According to HSE06, a (100)-oriented intermetallic Sc2MoGa5 surface (#107) (15.3 Å thick film) has a density of electronic states g(E) within roughly 0.2 eV on either side of the Fermi level of 0.299 states/eV per atom.
At the HSE06 level, the (11-20) surface of YNi2CuGa4 (R-3m) (8.1 Å film) (remark: doubtful) shows a density of electronic states g(E) within roughly 0.2 eV on either side of the Fermi level of 0.291 states/eV per atom.
At the N12 level, a neutral As self-interstitial (As_i) in As6GaIn6Sb (#1) (28-atom cell, chemical potentials of the pure elements) (remark: doubtful) shows an E_f of 2.23 eV.
According to rVV10, the bismuth gallium tin telluride BiGaSnTe (#160) has a frequency of the lowest Γ-point optical mode (negative values denote imaginary frequencies) of 32.08 cm⁻¹.
At the TASK level, a Li dopant on a Mg site (Li_Mg) (4-fold site) in magnesium boron nitride (#123) (sublattice concentration 1/24) (remark: doubtful) shows a net spin magnetisation per cell of 0.133 μ_B and a largest on-site spin moment of 0.025 μ_B.
According to PBEsol+SOC, Co3Ni2Cu5 (P3m1) has a density of electronic states g(E) within roughly 0.4 eV on either side of the Fermi level of 0.768 states/eV per atom, a largest on-site spin moment of 1.695 μ_B and a largest orbital moment magnitude on any atom of 0.077 μ_B.
According to vdW-DF2, a neutral vacancy on the Ti sublattice (V_Ti) in intermetallic Sc3TiIr4 (#123) (32-atom host supercell) has a density of electronic states g(E) within roughly 0.4 eV on either side of the Fermi level of 0.381 states/eV per atom.
At the HSEsol level, the (11-20) surface of CuAlSe2 (R3m) (7.9 Å film) shows a calculated energy band gap of 2.01 eV. Experimentally, bulk CuAlSe2 (phase not stated) has a band gap of 2.72 eV (78 K, direct, A transition, absorption).
According to HSE06, a (101)-oriented Z-phase CrNNb surface (5.5 Å thick film) has a vacuum work function of 4.10 eV.
At the PBEsol level, a (001)-oriented intermetallic LaRh4Sn6 surface (#121) (9.6 Å thick film) shows a vacuum work function of 4.53 eV.
According to r2SCAN, the scandium indium gallium oxide ScInGa2O6 (#44) has a formation energy per atom of -2.45 eV/atom.
At the PBEsol level, a Ga dopant on an Al site (Ga_Al) in intermetallic Sr2Al3Sn (#166) (sublattice concentration 1/12) shows a density of electronic states g(E) within roughly 0.4 eV on either side of the Fermi level of 0.421 states/eV per atom.
According to r2SCAN, the (110) surface of TaW2Mo (Fm-3m) (4.5 Å film) has a mean nearest-neighbour (NN) spacing of 2.608 Å, a film thickness (nucleus to nucleus) of 2.371 Å and a shortest interatomic distance d_min of 2.582 Å.
At the r2SCAN level, the (010) surface of YIrSi (Pnma) (6.3 Å film) shows a vacuum work function of 4.01 eV.
According to r2SCAN, a (100)-oriented BiCaIO2 surface (#107) (8.0 Å thick film) has a surface energy γ of 0.56 J m-2.
At the r2SCAN level, a La dopant on a Ba site (La_Ba) (9-fold site) in barium digermanide (#62) (sublattice concentration 1/16) shows a substitution energy E_sub of 0.43 eV.